Sr2ZnGeN (space group P21/m), (010) surface, 7.5 Å film; optB88-vdW; electronic DOS in a window of about ±0.2 eV centered on the Fermi energy: 0.730 states/eV per atom
hexagonal Au₂CuSn₃ intermetallic (space group P6₃22, hexagonal), (11-20) facet, 11.1 Å film; GGA-PBEsol; electronic DOS in a window of about ±0.2 eV centered on the Fermi energy: 0.480 states/eV per atom
tetragonal FePt₂Ga intermetallic (space group I4/mmm, tetragonal), (100) facet, 3.9 Å film; GGA-PBEsol; electronic DOS in a window of about ±0.2 eV centered on the Fermi energy: 0.857 states/eV per atom; largest atomic spin magnetic moment: 3.225 μB
Fe3Al, (10-10) film, about 9 Å thick ({10-10} on the underlying hexagonal axes), with Ni for the outermost Fe; GGA-PBEsol; electronic DOS in a window of about ±0.2 eV centered on the Fermi energy: 0.908 states/eV per atom; spin polarization near EF: -37.28 %; largest atomic spin magnetic moment: 2.327 μB
rhombohedral CoNiCu₂ intermetallic (space group R3m, rhombohedral), (11-20) facet, 3.7 Å film; HISS; electronic DOS in a window of about ±0.2 eV centered on the Fermi energy: 0.213 states/eV per atom; spin polarization near EF: 7.75 %; largest atomic spin magnetic moment: 2.375 μB
tetragonal RhCoNiAl₃ intermetallic (space group P4mm, tetragonal); r²SCAN; electronic DOS in a window of about ±0.2 eV centered on the Fermi energy: 0.298 states/eV per atom; spin polarization near EF: 23.07 %; largest atomic spin magnetic moment: 0.779 μB
AgSn5 (space group Cmmm), (010) surface, 22.0 Å film; r²SCAN (remark: doubtful); electronic DOS in a window of about ±0.2 eV centered on the Fermi energy: 0.424 states/eV per atom
monoclinic hafnium tantalum selenide HfTa₂Se₆ (space group C2/m, monoclinic), sheet, 2 layers; r²SCAN; electronic DOS in a window of about ±0.2 eV centered on the Fermi energy: 0.490 states/eV per atom
hexagonal ordered TaW₀.₅Mo₀.₅P₂ (space group P-6m2, hexagonal); r²SCAN; electronic DOS in a window of about ±0.2 eV centered on the Fermi energy: 0.445 states/eV per atom
monoclinic NiGeP₃ (space group Cc, monoclinic), (010) facet, 10.6 Å film; r²SCAN; electronic DOS in a window of about ±0.2 eV centered on the Fermi energy: 0.221 states/eV per atom
hexagonal ordered Mg₂PdGa₀.₅Al₀.₅ (space group P-6m2, hexagonal), (11-20) facet, 8.8 Å film; BEEF-vdW (remark: doubtful); electronic DOS in a window of about ±0.2 eV centered on the Fermi energy: 0.540 states/eV per atom
tetragonal CaCu₄Zn₄ intermetallic (space group I4/m, tetragonal), (101) facet, 15.1 Å film; r²SCAN; electronic DOS in a window of about ±0.2 eV centered on the Fermi energy: 0.384 states/eV per atom
AuCu4 (space group I4/mmm), (110) surface, 7.7 Å film; MS0; electronic DOS in a window of about ±0.2 eV centered on the Fermi energy: 0.304 states/eV per atom
tetragonal ZrPd₂Au intermetallic (space group I4/mmm, tetragonal), (100) facet, 4.0 Å film; HSE06; electronic DOS in a window of about ±0.2 eV centered on the Fermi energy: 0.925 states/eV per atom
monoclinic MoTaS₂Se₂ (space group P2/m, monoclinic), sheet, 2 layers; r2SCAN+D3(BJ); electronic DOS in a window of about ±0.2 eV centered on the Fermi energy: 0.490 states/eV per atom
Rh2ZnGe (space group P4/mmm), (110) surface, 4.2 Å film; r2SCAN+D3(BJ)-ATM; electronic DOS in a window of about ±0.2 eV centered on the Fermi energy: 0.621 states/eV per atom
orthorhombic CaCuAl intermetallic (space group Pnma, orthorhombic), (100) facet, 3.5 Å film; GAM (remark: doubtful); electronic DOS in a window of about ±0.2 eV centered on the Fermi energy: 0.689 states/eV per atom
Ba2Au2Sn (space group Immm), (100) surface, 9.5 Å film; LDA (remark: doubtful); electronic DOS in a window of about ±0.2 eV centered on the Fermi energy: 0.467 states/eV per atom
cubic V₃W intermetallic (space group Fm-3m, cubic); r²SCAN; electronic DOS in a window of about ±0.2 eV centered on the Fermi energy: 1.351 states/eV per atom; average electron speed at the Fermi level: 4.399 10⁵ m/s
orthorhombic Au₃In₃Sn₂ intermetallic (space group Pmm2, orthorhombic), (110) facet, 4.8 Å film; WC; electronic DOS in a window of about ±0.2 eV centered on the Fermi energy: 0.433 states/eV per atom
hexagonal strontium gallium silicide SrGaSi (space group P-6m2, hexagonal); HSE06; electronic DOS in a window of about ±0.2 eV centered on the Fermi energy: 0.306 states/eV per atom; average electron speed at the Fermi level: 7.143 10⁵ m/s
MgHf2Ni4Al (space group P-3m1), (10-10) surface, 7.1 Å film; HSE06; electronic DOS in a window of about ±0.2 eV centered on the Fermi energy: 0.367 states/eV per atom
Ca3RhCu (space group Pmmn), (001) surface, 19.4 Å film; r²SCAN (remark: doubtful); electronic DOS in a window of about ±0.2 eV centered on the Fermi energy: 0.438 states/eV per atom
NbMo (space group P4/nmm), (100) surface, 9.0 Å film; GGA-PBEsol (remark: doubtful); electronic DOS in a window of about ±0.2 eV centered on the Fermi energy: 0.921 states/eV per atom
hexagonal Y₆GaSn₂ intermetallic (space group P-62m, hexagonal); BEEF-vdW; electronic DOS in a window of about ±0.2 eV centered on the Fermi energy: 1.633 states/eV per atom
tetragonal LaCu₂ intermetallic (space group I4₁/amd, tetragonal), (100) facet, 11.9 Å film; r²SCAN; electronic DOS in a window of about ±0.2 eV centered on the Fermi energy: 0.573 states/eV per atom
hexagonal scandium nickel antimonide ScNi₂Sb (space group P6₃/mmc, hexagonal), (10-10) facet, 7.2 Å film; EV93; electronic DOS in a window of about ±0.2 eV centered on the Fermi energy: 0.696 states/eV per atom
tetragonal HfZr₂Cu intermetallic (space group P4/mmm, tetragonal), (110) facet, 4.4 Å film; GGA-PBEsol; electronic DOS in a window of about ±0.2 eV centered on the Fermi energy: 1.116 states/eV per atom
monoclinic tungsten nickel phosphide W₂NiP₃ (space group C2/m, monoclinic), (100) facet, 18.2 Å film; mBEEF; electronic DOS in a window of about ±0.2 eV centered on the Fermi energy: 0.469 states/eV per atom
La3AlO (space group Cmcm); GGA-PBEsol; electronic DOS in a window of about ±0.2 eV centered on the Fermi energy: 0.890 states/eV per atom; G_VRH: 28.67 GPa; E_VRH: 74.38 GPa; Hill-averaged Poisson ratio: 0.297; polycrystalline longitudinal sound velocity: 4.006 km s⁻¹; vt (polycrystal): 2.151 km s⁻¹
tetragonal HfRh₂Al₅ intermetallic (space group I4/mmm, tetragonal), (100) facet, 4.1 Å film; r²SCAN; electronic DOS in a window of about ±0.2 eV centered on the Fermi energy: 0.730 states/eV per atom
trigonal titanium tungsten nitride TiWN₂ (space group P3m1, trigonal), (11-20) facet, 6.1 Å film; r2SCAN+D3(BJ); electronic DOS in a window of about ±0.2 eV centered on the Fermi energy: 0.478 states/eV per atom